Calculated properties

## amorphous phase of InGaZnO4 (3 K/ps quench), O atom (bonded to 3 In; 3.71 Å from the defect) at interstitial H (charge -1; as a hydroxyl; nearest metals In at 2.5 Å, In at 2.5 Å, In at 2.7 Å, Zn at 2.8 Å and Zn at 2.8 Å)
HSE06 on r2SCAN geometries results
remark: such values missed their lab check; a learned potential made the glass; it may ionize in a larger cell; metals trap two of the electrons, and in HSE06 such forms are almost never as stable as charge +1; includes a lasting rearrangement of the glass
quadrupole coupling C_Q of ¹⁷O: 3.58 MHz